Calculated properties

| compound | space group | system | method | remark | result |
|---|---|---|---|---|---|
| CSi3 | Cm, #8 | - | LDA | - | density of states within about 0.4 eV of the Fermi level 0.182 states/eV per atom |
| MoAs | P6_3/mmc, #194 | - | PBE | - | density of states within about 0.4 eV of the Fermi level 0.486 states/eV per atom |
| TaMo | Cmmm | Fe substituting for Mo, 6.25% Fe | PBE | - | density of states within about 0.4 eV of the Fermi level 0.742 states/eV per atom; spin polarisation near the Fermi level 2.81 %; net spin moment of the cell 0.384 μB; largest spin moment on one atom 0.855 μB |
| AlGaNAs | R3m, #160 | In on the Al site, 1 in 7 | WC | - | density of states within about 0.4 eV of the Fermi level 0.170 states/eV per atom |
| WNbS3Te | P3m1, #156 | neutral Te vacancy, under +0.8% of biaxial strain in the (0001) plane (on the ordered crystal's own axes), 24-atom cell | PBE | doubtful | density of states within about 0.4 eV of the Fermi level 0.451 states/eV per atom |
| cubic Laves phase Co2Zr | - | Fe on the Co site, 1 in 16 | r²SCAN | doubtful: the cells may be in different spin or electronic states, so their differences needn't come from the stated change | density of states within about 0.4 eV of the Fermi level 0.901 states/eV per atom; net spin moment of the cell 17.36 μB |
| Ge3Si2C | P3m1, #156 | neutral O interstitial defect, 24-atom cell | optB88-vdW | - | density of states within about 0.4 eV of the Fermi level 0.090 states/eV per atom |
| half-Heusler SnInLi | F-43m, #216 | Pb on the In site, 1 in 8 | PBE | - | density of states within about 0.4 eV of the Fermi level 0.205 states/eV per atom |
| Ga6N5P | P3m1, #156 | neutral Ga vacancy (site 6 of 6), 36-atom cell | PBEsol | - | density of states within about 0.4 eV of the Fermi level 0.199 states/eV per atom |
| Ni3Ti3BSi2 | P-62m, #189 | - | r²SCAN | - | density of states within about 0.4 eV of the Fermi level 0.787 states/eV per atom |
| VTaCN | Cm, #8 | - | PBEsol | - | density of states within about 0.4 eV of the Fermi level 0.596 states/eV per atom; energy of mixing from TaVN2 and TaVC2 in the Pmm2 structure -16.98 meV/atom |
| Al2CuRu | P4/mmm, #123 | - | r²SCAN | - | density of states within about 0.4 eV of the Fermi level 0.274 states/eV per atom |
| HfSeTe | - | sheet | PBEsol | - | density of states within about 0.4 eV of the Fermi level 0.225 states/eV per atom |
| Al3GaIn2As6 | C2/m, #12 | Cd on the In site, 1 in 6 | LDA | - | density of states within about 0.4 eV of the Fermi level 0.387 states/eV per atom |
| SnInAg6 | P4/mmm, #123 | neutral Ag vacancy (next to 8 Ag and 4 In), 32-atom cell | RPBE | doubtful | density of states within about 0.4 eV of the Fermi level 0.314 states/eV per atom |
| FeSe | P4/nmm, #129 | under -1.5% of biaxial strain in the (001) plane | rev-vdW-DF2 | doubtful | density of states within about 0.4 eV of the Fermi level 0.844 states/eV per atom |